NaUP3O11 in P21/c; DFT-r2SCAN; shortest P–O bond length: 1.47 Å; shortest U–O bond length: 1.76 Å; shortest Na–O bond length: 2.30 Å
SrAgGa3 in Cmcm; DFT-r2SCAN; shortest Ag–Ga bond length: 2.61 Å; smallest gallium–gallium separation d_min: 2.62 Å; shortest Sr–Ga bond length: 3.27 Å
LaMgIn2Al in I-4m2; DFT-r2SCAN; smallest indium–indium separation d_min: 2.77 Å; shortest In–Al bond length: 2.81 Å; shortest Mg–In bond length: 2.81 Å; shortest La–In bond length: 3.51 Å
La8Zn in I4/mmm; DFT-r2SCAN; shortest La–Zn bond length: 3.38 Å; smallest lanthanum–lanthanum separation d_min: 3.49 Å